rev-vdW-DF2//r2SCAN+rVV10 gives the reaction Ge-H* + Hf(NMe2)4 → Ge-NMe2* + HfH(NMe2)3 (Hf(NMe2)4 = tetrakis(dimethylamido)hafnium) on 2×1-reconstructed Ge(100) with both atoms of each dimer terminated by one H apiece (1.28 nm² supercell) (remark: r2SCAN+rVV10 missed its lab check on barriers; a lower path may exist) an activation energy from the adsorbed state of 1.02 eV and an apparent activation energy relative to the separated reactants of 0.42 eV.
optB88-vdW//r2SCAN+rVV10 predicts that the reaction Cl* + Hf(NMe2)4 → NMe2* + HfCl(NMe2)3 (Hf(NMe2)4 = tetrakis(dimethylamido)hafnium) on β-Si3N4(0001) with 6.0 Cl and 6.0 NH per nm² (1.50 nm² cell) (remark: r2SCAN+rVV10 missed its lab check on barriers) has an activation energy from the adsorbed state of 2.03 eV and an apparent activation energy relative to the separated reactants of 1.24 eV.
HSE06-D3(BJ)//r2SCAN+rVV10 predicts that the reaction C7H5O2* + H* → PhCOOH at a full inhibitor layer of benzoic acid (bound by PhCOOH + OH* → C7H5O2* + H2O; 5.0 per nm²) on amorphous HfO2 with 6.7 OH per nm² (1.19 nm² cell) (remark: r2SCAN+rVV10 missed its lab check on layers' densities and losses; one patch of a glass that a learned potential made) has an activation barrier of 0.87 eV, an energy change of reaction, with the products still adsorbed of 0.64 eV, a ΔE<sub>rxn</sub> (separated products) of 1.76 eV and a product desorption energy of 1.12 eV.
optB88-vdW//r2SCAN+rVV10 gives the reaction HfCp(NMe2)3 → Hf(C5H5)(NMe2)2* + NMe2* (HfCp(NMe2)3 = (cyclopentadienyl)tris(dimethylamido)hafnium) at a full inhibitor layer of (dimethylamino)trimethylsilane (bound by SiMe3(NMe2) → SiC5H14N* + ½ H2; 1.9 per nm²) on Ru (0001), bare (1.57 nm² supercell) (remark: not checked against measurements; from a constrained structure, not a true saddle; the inhibitors move aside, over an unknown barrier) an activation energy from the adsorbed state of 2.34 eV.
r2SCAN+rVV10 predicts that the reaction Hf(MeCp)2Me(OMe) → Hf(MeCp)2(OMe)* + Me* (with one of the surface's OH pulled off it and onto the Hf in the product's settled form, so that the unit has no bond to the surface; Hf(MeCp)2Me(OMe) = methoxo(methyl)bis(methylcyclopentadienyl)hafnium) on amorphous InGaZnO<sub>4</sub> surface with an OH density of 6.9 nm⁻² (1.16 nm² supercell) (remark: this method missed its lab check on barriers; one patch of a glass that a learned potential made; the slab has a lower form) has an activation energy from the adsorbed state of 0.62 eV and an apparent activation energy relative to the separated reactants of -1.03 eV.
rev-vdW-DF2//r2SCAN+rVV10 predicts that the reaction O-H* + Mo(NtBu)2(NMe2)2 → O-Mo(NtBu)(NHtBu)(NMe2)2* (Mo(NtBu)2(NMe2)2 = bis(tert-butylimido)bis(dimethylamido)molybdenum) on disordered RuO2 layer on Ru(0001), with 3.8 OH per nm² (a model of ruthenium's native oxide) (1.57 nm² cell) (remark: r2SCAN+rVV10 missed its lab check on barriers; a structure isn't fully relaxed; includes a change of the surface's moments; its electronic state is in doubt; one patch of a glass that a learned potential made) has an activation energy from the adsorbed state of 0.84 eV.
optB88-vdW//r2SCAN+rVV10 predicts that the reaction C2F3O* + H2O → C2HF3O + OH* at a full inhibitor layer of CF3COOH (bound by CF3COOH → C2OF3* + O* + ½ H2; 3.4 per nm²) on W (110), bare (1.48 nm² supercell) (remark: r2SCAN+rVV10 missed its lab check on layers' densities and losses) has an activation energy from the adsorbed state of 0.87 eV, an apparent activation energy relative to the separated reactants of 0.04 eV, a ΔE, separated reactants → adsorbed products of -0.58 eV, a reaction energy including product desorption, relative to the separated reactants of 0.63 eV, a ΔE<sub>rxn</sub> (separated reactants → separated products, surface annealed) of 0.52 eV and a product desorption energy of 1.22 eV.
r2SCAN+rVV10 predicts that the reaction [C4H9O3P]H* + MoCl5 → [C4H9O3P]MoCl4* + HCl at a full inhibitor layer of butylphosphonic acid (bound by BuPO3H2 → PC4H10O3* + ½ H2; 5.4 per nm²) on bare Co(0001) (1.47 nm² cell) (remark: not checked against measurements; from a constrained structure, not a true saddle; the adsorbed precursor is ionized, so this holds only at about one per cell) has an activation energy from the adsorbed state of 4.21 eV.
optB88-vdW//r2SCAN+rVV10 predicts that the reaction Ru(PhEt)* + H2 → RuH(PhEt)* + H* (with that H on an atom that held the fragment) on amorphous MoO3 with 4.1 OH per nm² (a model of molybdenum's native oxide), carrying the product of Ru(PhEt)(Et-chd) → Ru(PhEt)* + Et-chd (1.46 nm² supercell) (remark: not checked against measurements; a lower path may exist; a structure isn't fully relaxed; from a constrained structure, not a true saddle; includes a rearrangement of the surface; its electronic state is in doubt; one patch of a glass that a learned potential made; the precursor's own reaction is doubtful) has an activation energy from the adsorbed state of 1.10 eV.
HSE06-D3(BJ)//r2SCAN+rVV10 predicts that the reaction Ge-H* + MoO2Cl2 → Ge-MoO2Cl* + HCl on OH/H-terminated Si<sub>0.5</sub>Ge<sub>0.5</sub>(100) (Si-OH and Ge-H on every dimer, alternating from side to side along the row) (1.22 nm² supercell) (remark: r2SCAN+rVV10 missed its lab check on barriers; a lower path may exist; a lower, reacted state exists; one random arrangement of the alloy) has an activation energy from the adsorbed state of 1.17 eV.
optB88-vdW//r2SCAN+rVV10 predicts that the reaction HfCpCl3 → C5H4Cl3Hf* + H* (by C-H scission, on the surface's metal atoms; HfCpCl3 = trichloro(cyclopentadienyl)hafnium) on bare cubic TaN(100), distorted (1.54 nm² cell) (remark: r2SCAN+rVV10 missed its lab check on barriers; its electronic state is in doubt; the ideal slab's distortion is peculiar to this cell) has an activation energy from the adsorbed state of 1.19 eV.
r2SCAN+rVV10 predicts that the reaction MoH2(C5H5)* + H2 → MoH3(C5H5)* + H* (with that H on an atom that held the fragment) on hydroxylated monoclinic ZrO2(-111), with 4.5 bridging OH per nm², carrying the product of O-H* + MoCp2H2 → O-MoH2(C5H5)* + CpH (1.33 nm² supercell) (remark: not checked against measurements; a higher saddle may lie on the way; an unconfirmed saddle) has an activation energy from the adsorbed state of 0.58 eV and an apparent activation energy relative to the separated reactants of 0.42 eV.
rev-vdW-DF2//r2SCAN+rVV10 gives the reaction MoCl5 → MoCl4(Cl)* + Cl* (in which the surface's Si-Cl bond parts, with what it took from the surface in brackets) on 2×1-reconstructed Si(100) with both atoms of each dimer terminated by one Cl apiece (1.18 nm² supercell) (remark: r2SCAN+rVV10 missed its lab check on barriers) an activation energy from the adsorbed state of 0.73 eV and an apparent activation energy relative to the separated reactants of 0.38 eV.
r2SCAN+rVV10 gives the reaction Mo(NtBu)2(NMe2)* + H2 → MoH(NtBu)(NHtBu)(NMe2)* on amorphous WO3 with 4.1 OH per nm² (a model of tungsten's native oxide), carrying the product of O-H* + Mo(NtBu)2(NMe2)2 → O-Mo(NtBu)2(NMe2)* + HNMe2 (1.46 nm² cell) (remark: not checked against measurements; one patch of a glass that a learned potential made; the precursor's own reaction is doubtful) an activation energy from the adsorbed state of 1.63 eV, an apparent activation energy relative to the separated reactants of 1.52 eV and a ΔE, separated reactants → adsorbed products of -0.21 eV.
r2SCAN+rVV10 gives the reaction RuCp2 → Ru(C5H5)* + C5H5* (RuCp2 = bis(cyclopentadienyl)ruthenium) on Ir (111), bare (1.02 nm² supercell) (remark: this method missed its lab check on barriers; crowded by its periodic images; from a constrained structure, not a true saddle; the adsorbed molecule has a nearly broken bond) an activation energy from the adsorbed state of 1.73 eV.
rev-vdW-DF2//r2SCAN+rVV10 predicts that the reaction MoO2Cl2 → MoO2Cl2* (between the inhibitors) at a full inhibitor layer of 2,2,6,6-tetramethyl-3,5-heptanedione (enol) (bound by Hthd → C11H19O2* + ½ H2; 1.7 per nm²) on pristine (100) surface of TiN (1.78 nm² supercell) (remark: not checked against measurements; its electronic state is in doubt; the adsorbed precursor is ionized, so this holds only at about one per cell; the top may be a constrained point on the way into the layer) has an activation energy from the adsorbed state of 0.24 eV.